First-principles data

With HSE06 on r²SCAN+rVV10 geometries, we obtain for the 180° polarization domain wall with (110) as its wall plane in ferroelectric tetragonal PbTiO3 (with a and b clamped to SrTiO3) (remark: not checked against measurements; may not be converged with the cell's length) a DW migration barrier (whole wall, one step) of 78.7 mJ/m².

With LDA on r²SCAN+rVV10 geometries, we obtain for the 180° polarization domain wall with (110) as its wall plane in ferroelectric tetragonal KNbO3 (-1% epitaxial strain, polar axis along the film normal) (remark: not checked against measurements; the path didn't fully converge; may not be converged with the cell's length) a DW migration barrier (whole wall, one step) of 57.8 mJ/m².

With LDA on r²SCAN+rVV10 geometries, we obtain for the 180° polarization domain wall with (100) as its wall plane in ferroelectric tetragonal BaTiO3 (-3% epitaxial strain, polar axis along the film normal) (remark: not checked against measurements; may not be converged with the cell's length) a DW migration barrier (whole wall, one step) of 191.3 mJ/m².

With r²SCAN+rVV10, we obtain for the (10-10) 180° domain wall in wurtzite BN (zigzag polarity-inversion boundary (IDB*), -4% strain along both axes perpendicular to the polar axis) (remark: not checked against measurements; the path didn't fully converge) a DW migration barrier (whole wall, one step) of 1762.0 mJ/m² and a critical field for barrierless motion of the entire domain wall at 0 K of 68 MV/cm.

Calculations on the (10-10) 180° domain wall in wurtzite SiC (zigzag polarity-inversion boundary (IDB*), -4% strain along both axes perpendicular to the polar axis) with LDA on r²SCAN+rVV10 geometries (remark: not checked against measurements; the path didn't fully converge) yield a DW migration barrier (whole wall, one step) of 1223.0 mJ/m².